{"formula": "monoclinic (P21/c) Hf0.5Zr0.5O2 with N on 3.12% of the anion sites and compensating vacancies on 1.56% of the O sites", "case": "clamped to the polar phase's (001) plane at +2% biaxial strain, in its own lowest orientation, one quasi-random Hf16Zr16O61N2 cell", "xc": "r2SCAN", "remark": "not checked against measurements", "tr(ε^S)/3 (static, relative)": 18.8, "static out-of-plane κ at fixed strain, long and twofold axes in the film plane": 20.8, "average high-frequency dielectric constant ε∞": 4.76, "minimum principal value of the static relative permittivity tensor at fixed strain": 16.3, "intermediate principal static dielectric constant (strain-clamped)": 19.4, "largest principal static relative permittivity ε^S": 20.9}